Task: estimate the DFT-r2SCAN result for ZnB4Ge (Pmmm, No. 47) (under 3 GPa).
Answer: density of states within about 0.2 eV of the Fermi level 0.193 states/eV per atom